Simulation summary

1. scission of surface-bound C₂H₅ into surface-bound CH₃ and CH₂ on Ir(100): r2SCAN+rVV10//rev-vdW-DF2 (remark: not checked against measurements) ΔE_r (each adsorbed species calculated separately) -0.34 eV
2. reaction SiHCl3* → SiHCl2* + Cl* on Ni-terminated δ-Ni2Si(100) (axes b < a < c) precovered with 5.7 Cl per nm², 1.05 nm² surface supercell: optB88-vdW//rev-vdW-DF2 (remark: not checked against measurements; the layer rearranges into a higher form than its reference, and a lower one may exist) ΔE_r (each adsorbed species calculated separately) -0.33 eV
3. dissociation of adsorbed SiHCl₃ into adsorbed SiHCl₂ and Cl on the Si-terminated (111) surface of C54-phase TiSi₂ with 8.8 preadsorbed Si atoms per nm², 1.36 nm² surface supercell: RPBE//rev-vdW-DF2 (remark: not checked against measurements) ΔE_r (each adsorbed species calculated separately) -0.38 eV
4. reaction Al(Me-amd)(C2H5)2* → Al(Me-amd)(C2H5)* + C2H5* on Al/Cu-terminated η2-CuAl(001) (axes b < c < a), Me-amd: N,N'-dimethylacetamidinate: RPBE//rev-vdW-DF2 (remark: this method puts whole depositions too far uphill) ΔE_r (each adsorbed species calculated separately) -1.05 eV